r2SCAN+rVV10 gives the etch step (*Si)SiCl3 → *SiCl + SiCl2(g) (SiCl2 leaving; once the site has reacted with 2 Cl2; Ge in place of one of the site's Si neighbours) on Si(100)-(2×1):Cl with one Cl on each dimer atom (1.18 nm^2 surface supercell) (remark: this method missed its lab check on barriers; includes the strain of a crowded layer) an activation energy of 0.92 eV, a backward barrier from the adsorbed product state of 0.23 eV and a highest overall barrier between any state and a later state, with the desorption step counted of 0.93 eV.
ωB97M-V//r2SCAN+rVV10 gives the etch step (*CH2)2(*O)SiF + CH3F(g) → (*CH2)(*O)SiF2 + *CH2(CH3) (CH3F breaking the Si-C back bond; CH2 in place of two of the site's O neighbours) on α-cristobalite SiO2(101) with 4.9 single Si-OH groups per nm² (1.63 nm^2 surface supercell) (remark: r2SCAN+rVV10 missed its lab check on barriers) an energy barrier from the adsorbed state of 3.65 eV, a transition-state energy relative to the separated reactants of 3.22 eV and an Ea,rev of 2.00 eV.